Computed values

vdW-DF3-opt1 predicts that the Cu5P2 (110) surface (Ibam) (d_slab = 10.2 Å) has a workfunction of 5.1 eV.
PBEsol gives Ti3Rh (Cmcm) an E_form of -0.5 eV per atom.
HSE06 gives Ca substituting for Y (next to 12 Si) in Y2RhSi3 (P63/mmc) (1 in 8) (remark: doubtful: it includes the strain energy of another functional's geometry) a substitution energy of 1.4 eV.
r2SCAN predicts that a neutral Mg antisite on the Sn site (Mg_Sn) in MgLa9Sn2 (P4/mmm) (calculated in a cell of 24 atoms) has an electronic density of states near the Fermi level (within about 0.4 eV) of 1.229 states/eV per atom.
PBEsol predicts that a film, in (10-10) orientation, of TiCu2 (approx. thickness 7 Å, Co instead of the outermost Cu) has an average distance from each atom to its closest neighbor of 2.406 angstrom, a vertical distance between the top and bottom atoms of 5.850 angstrom and a minimum distance d_min from a substitution site to any atom in the rest of the slab of 2.353 angstrom.
r2SCAN predicts that Sr2AgSbO6 (I4/m) has a D_calc of 6.189 g/cm3, an average distance from each atom to its closest neighbor of 2.116 angstrom, a lattice constant a of 5.466 angstrom, a c lattice constant of 8.995 angstrom and an average distance from Sr to its 8 nearest neighbors of 2.696 angstrom.
SOGGA predicts that Hg substituting for Tl in Y3Tl (R-3m) (under +0.75% of biaxial strain in the (111) plane, 1 in 9) has an electronic density of states near the Fermi level (within about 0.4 eV) of 1.226 states/eV per atom.
r2SCAN gives a neutral missing Ga atom (V_Ga) in Heusler HfCo2Ga (calculated in a cell of 32 atoms) an electronic density of states near the Fermi level (within about 0.4 eV) of 0.542 states/eV per atom, a spin polarization near EF of 28.64 %, a total spin moment per cell of 5.794 Bohr magnetons and a largest atomic spin magnetic moment of 0.644 Bohr magnetons.